Computed values

formula  symmetry  system  method  remark  result
SiS2 (silicon disulfide)  P3221, no. 154  -  PBEsol  -  elastic stiffness coefficient c33 111.8 GPa; elastic stiffness coefficient c44 26.46 GPa; Poisson's ratio (Hill) 0.287; speed of sound (longitudinal, polycrystalline) 4.873 km/s; vt (polycrystal) 2.663 km/s; Debye temperature (elastic) 320.4 K
Ca2ZnN2  I4/mmm  at 4 GPa  PBEsol  without LO-TO splitting  top zone-centre optical mode 701 cm^-1
InAl2SbAs2  I-4m2, no. 119  -  PET-OMat-S+D3(BJ) (machine-learned potential)  without LO-TO splitting  top zone-centre optical mode 352 cm^-1
VNb2CN2  P-6m2, no. 187  -  PBEsol  -  ρλ product along [001] 57.97 10⁻¹⁶ Ω m²; Poisson's ratio (Hill) 0.245; speed of sound (longitudinal, polycrystalline) 8.740 km/s; vt (polycrystal) 5.080 km/s; Debye temperature (elastic) 775.7 K